Simulation summary

Formula	Symmetry	Theory	Remark	Enthalpy of mixing ΔH_mix from the Imma end members MgCuHfO4 and MgCuSiO4 [meV/atom]
Mg2Cu2HfSiO8	C2/m	PBEsol	doubtful: the cell and its end members may not have kept one structure	36.03